{"compound": "NiLa3", "space_group": "No. 62", "method": "r2SCAN", "remark": "the magnetic order is undecided", "magnetic moment [μB per atom]": 0.10}
{"compound": "europium(II) orthosilicate", "space_group": "No. 12", "method": "PBE", "formation energy [eV per atom]": -2.92}
{"compound": "potassium octahydridotriborate", "space_group": "No. 63", "method": "G0W0 from r²SCAN", "calculated least direct gap by G0W0 with spin-orbit coupling [eV]": 9.16, "calculated excess of the least direct gap over the band gap by G0W0 with spin-orbit coupling [eV]": 0.13}
{"compound": "GaTaOs2", "space_group": "No. 225", "method": "r2SCAN", "magnetic moment [μB per atom]": 0.00}
{"compound": "SrLu2O4", "space_group": "Cmcm", "method": "r²SCANh", "formation energy [eV per atom]": -3.61}
{"compound": "GeNBr", "space_group": "No. 29", "method": "rev-vdW-DF2", "magnetic moment [μB per atom]": 0.00}
{"compound": "WK4O4Te", "space_group": "No. 8", "method": "r²SCAN+rVV10", "density [g/cm³]": 2.94, "energy above competing phases [meV/atom]": 99, "cohesive energy [eV/atom]": 4.53}
{"compound": "AgRbF5", "space_group": "No. 4", "method": "r²SCAN+rVV10", "volume [Å³ per atom]": 15.4}